Computed values

With GGA-PBEsol, we obtain for ZnBiNO [P4/nmm] (at 12 GPa) a strong-absorption onset (α = 10 μm⁻¹) of 2.017 eV, a reflectance at 589 nm of 43.05 %, an index of refraction at 589 nm of 4.702, an optical extinction coefficient at a wavelength of 589 nm of 0.716, an index of refraction at 193 nm of 1.919 and an optical extinction coefficient at a wavelength of 193 nm of 1.727.
With GGA-PBEsol, we obtain for Cd2ZnS3 [I4/mmm] a theoretical Eg of 0.00 eV.
With MS-PBEl, we obtain for tetragonal Nb1 Pd1 [P4/nmm] a formation energy per atom of -0.33 eV atom⁻¹.
With GGA-PBEsol, we obtain for monoclinic As1 Se5 Zr4 [C2/m] an average volume per atom of 22.8 Å³ per atom.